Computed values

MgHgS2 [Cm, No. 8] by HSE -> heat of formation -0.9 eV per atom
LaO2 [Fm-3m] by r²SCAN -> heat of formation -2.8 eV per atom
Sn2GeSe6 [P-3m1] by TPSS (remark: doubtful: it includes the strain energy of another functional's geometry) -> heat of formation -0.3 eV per atom
LaMnTiGe2 [I-4m2, No. 119] by DFT-LDA -> heat of formation -0.6 eV per atom
YNbS4 [C2/c, No. 15] by r²SCAN -> heat of formation -1.6 eV per atom
ReSTe [Cm, No. 8] by r2SCAN+rVV10 -> heat of formation -0.2 eV per atom
Si7Ge2Sn5 [R3m, No. 160] by GGA-PBEsol (remark: doubtful: it includes the strain energy of another functional's geometry) -> heat of formation 0.1 eV per atom
Cd5MgTe5S [Cm, No. 8] by PET-OMat-S+D3(BJ) (machine-learned potential) -> heat of formation -0.4 eV per atom